DFT results

HPbOI, P substituting for O in a sheet, 16.7% P doping by HSE -> theoretical gap between filled and empty levels 0.793 eV, largest spin moment on one atom 0.093 μB
In7NP6 (Imm2), neutral In vacancy (site 4 of 4), 28-atom cell by r²SCAN+D3(BJ) (remark: doubtful: the moment doesn't fit the electron count, so bands are partly filled on this k-mesh) -> theoretical gap between filled and empty levels 0.000 eV
Ga6AlSb7 (Imm2), Ge substituting for Ga (site 2 of 3), 1 in 12 by DFT-LDA -> theoretical gap between filled and empty levels 0.000 eV
FeOBr (P2/c), neutral vacancy on the Br sublattice, 24-atom supercell by HSE12 -> theoretical gap between filled and empty levels 1.773 eV, net spin moment of the cell 1 μB, largest spin moment on one atom 4.069 μB
In<sub>3</sub>As<sub>2</sub>Sb (Cmc2<sub>1</sub>), Pb substituting for In (site 3 of 3), 16.7% Pb doping by DFT-LDA -> theoretical gap between filled and empty levels 0.000 eV
Sn<sub>3</sub>PtS<sub>4</sub>Se<sub>4</sub> (P3m1), Al substituting for Sn (site 1 of 3), site fraction 1/9 by HSE -> theoretical gap between filled and empty levels 0.000 eV
Ga<sub>2</sub>AlAsSb<sub>2</sub> (Pm), neutral vacancy on the Ga sublattice (site 4 of 4), 24-atom supercell by GGA-PBEsol -> theoretical gap between filled and empty levels 0.000 eV
K<sub>3</sub>NiO<sub>2</sub> (P4<sub>1</sub>2<sub>1</sub>2), neutral interstitial H, 24-atom supercell by sX-LDA -> theoretical gap between filled and empty levels 1.297 eV, net spin moment of the cell 5 μB, largest spin moment on one atom 1.684 μB
Sb<sub>6</sub>Se<sub>4</sub>Te<sub>5</sub> (C2/m) by rVV10 -> theoretical gap between filled and empty levels 0.000 eV
MgZn<sub>5</sub>O<sub>6</sub> (Pm), Cu substituting for Zn (site 3 of 5), site fraction 1/10 by GW (G0W0@r²SCAN) -> theoretical gap between filled and empty levels 1.680 eV
cinnabar-type HgSe (P3<sub>2</sub>21), Mn substituting for Hg, site fraction 1/12 by rVV10 -> theoretical gap between filled and empty levels 0.198 eV
In7P3As3Sb (Imm2), S substituting for P (site 2 of 3), 1 in 6 by HSE -> theoretical gap between filled and empty levels 0.000 eV
Ba2V3O9 (P21) by r²SCANh -> theoretical gap between filled and empty levels 2.136 eV, largest spin moment on one atom 0.787 μB
NaICl<sub>2</sub> (R-3m), Te substituting for I, site fraction 1/7 by DD-PBE0 -> theoretical gap between filled and empty levels 2.302 eV, net spin moment of the cell 1 μB, largest spin moment on one atom 0.619 μB
BaCuCoF6 (C2) by GGA-PBEsol -> theoretical gap between filled and empty levels 0.158 eV
Ba<sub>2</sub>GeBi<sub>2</sub> (C2/m) by r²SCAN+D3(BJ)-ATM -> theoretical gap between filled and empty levels 0.000 eV